crystal	symmetry	system	theory	remark	work function [eV]
CoSe (cobalt monoselenide)	R-3m, no. 166	ultrathin sheet, 2 layers	r2SCAN+rVV10	-	4.51
(001)-oriented Pt3Hf2 surface	I4/mmm, no. 139	7.3 Å film	r²SCAN	doubtful	5.11
(11-20)-oriented In2TaTi3C2 surface	P3m1, no. 156	6.2 Å film	r²SCAN	-	3.59
(001)-oriented Ni4Ru surface	Immm, no. 71	18.6 Å film	r2SCAN-L	-	4.21
(110)-oriented Ga2CuRu surface	P4/mmm, no. 123	8.8 Å film	WC	-	4.63
Ba2Sr7	P-3m1	(10-11) surface, 10.5 Å film	r²SCAN	-	2.47
(101)-oriented Mo4VGeSi2 surface	I4/mcm, no. 140	10.8 Å film	BLYP	-	3.75
(110)-oriented Ti4HfN5 surface	I4/mmm, no. 139	8.6 Å film	AM05	-	2.37
YRh4Ge2	P42/mnm	(001) surface, 5.8 Å film	HSE06	-	4.44
(10-10)-oriented NiIr surface	R-3m, no. 166	6.1 Å film	r²SCAN	-	5.05
WNb	-	film with its surfaces parallel to the (111) planes, about 7 Å thick	r²SCAN	-	3.37
Ru2CoAl3	P4/mmm	(101) surface, 11.1 Å film	HSE06	doubtful: the cells may be in different spin or electronic states, so their differences needn't come from the stated change	4.06
(010)-oriented Ga3La3Ge surface	Imm2, no. 44	4.4 Å film	r²SCAN	-	3.07
(010)-oriented ZnRb2Ge surface	Cmcm, no. 63	19.6 Å film	GGA-PBEsol	-	2.53
(100)-oriented In2ScY2 surface	P4/mbm, no. 127	15.6 Å film	LDA	-	3.57
CuAgS6	C2/m, no. 12	ultrathin sheet, 2 layers	HISS	-	5.70
(100)-oriented Rh3Ir surface	I4/mmm, no. 139	9.5 Å film	MS-B86bl	-	5.14
(010)-oriented Cu5Au surface	Cmmm, no. 65	11.0 Å film	r²SCAN	-	4.58
InZn2Mg3	-	film with its surfaces parallel to the (110) planes, about 9 Å thick (on the ordered crystal's own axes)	r²SCAN	-	3.77
SrMg2Au	Cmcm	(110) surface, 16.4 Å film	r²SCAN	-	3.46
CaAuAgIn	F-43m	(110) surface, 9.8 Å film	HSE06	-	3.23
ReMo2S4Se2	Cm, no. 8	ultrathin sheet, 1 layer	MS0	-	4.07
(100)-oriented CrCoAs2 surface	Pmn2_1, no. 31	5.2 Å film	rMS-RPBEl	-	4.30
(110)-oriented Al5Pd4Co surface	P4/mmm, no. 123	6.3 Å film	r²SCAN	doubtful	4.82